Simulation summary

a-InGaZnO$_4$ model prepared by cooling at 270 K/ps, O atom (bonded to 1 In and 2 Ga; 3.05 Å from the defect) at an O vacancy holding one H (charge +1; as H on metal; the missing O was bonded to 1 In, 1 Ga and 2 Zn; nearest metals Zn at 1.6 Å, In at 2.2 Å, Zn at 2.6 Å, Ga at 3.1 Å and In at 3.4 Å)
functional: DFT-r2SCAN
remark: not checked against measurements; a learned potential made the glass; includes a lasting rearrangement of the glass; without the cell's charged background, about 0.2 eV higher per unit of positive charge; with the core hole its sign may differ
initial-state ΔBE(O 1s) vs. the O mean in the defect-free film: 0.52 eV
ΔE$_B$(O 1s, initial state) with respect to the same site in the defect-free cell: -0.09 eV